Q: What does LAK on r²SCAN geometries give for an O atom (bonded to 3 In and 1 Zn; 3.63 Å from the defect) at an O vacancy holding two H (charge +2; as one H on metal and a hydroxyl; the missing O was bonded to 2 In and 1 Zn; nearest metals Zn at 1.9 Å, In at 2.0 Å, In at 2.3 Å, In at 3.2 Å and In at 3.4 Å) in amorphous oxide of In and Zn in the atomic ratio 1:1 (remark: such values missed their lab check; a learned potential made the glass)?
A: The ¹⁷O QCC (C_Q) is 1.60 MHz.

Task: estimate the LAK on r²SCAN geometries result for an O atom (bonded to 4 Zn; 3.14 Å from the defect) at an O vacancy holding two H (charge +2; as one H on metal and a hydroxyl; the missing O was bonded to 2 Ga and 2 Zn; nearest metals Ga at 1.8 Å, Zn at 2.6 Å, Zn at 2.9 Å, Ga at 3.0 Å and Zn at 3.1 Å) in amorphous oxide of Ga and Zn in the atomic ratio 1:1 (remark: such values missed their lab check; a learned potential made the glass).
Answer: ¹⁷O QCC (C_Q) 1.67 MHz

Task: estimate the r²SCAN result for an O atom (bonded to 3 In and 1 Ga; 2.87 Å from the defect) at interstitial H (charge +1; as a hydroxyl; nearest metals In at 2.6 Å, In at 2.6 Å, In at 2.9 Å, Ga at 3.1 Å and In at 3.1 Å) in InGaZnO4 (amorphous, low density, 5.24 g/cm³) (remark: such values missed their lab check; a learned potential made the glass).
Answer: ¹⁷O QCC (C_Q) 2.21 MHz and η (EFG) 0.38

Task: estimate the r²SCAN result for an O atom (bonded to 3 In; 3.81 Å from the defect) at an O vacancy (charge +2; the missing O was bonded to 3 In; nearest metals In at 2.2 Å, In at 2.4 Å, In at 2.6 Å, In at 3.2 Å and Zn at 3.3 Å) in amorphous In-Zn oxide (In:Zn = 2:1) (remark: such values missed their lab check; a learned potential made the glass).
Answer: ¹⁷O QCC (C_Q) 5.32 MHz and η (EFG) 0.29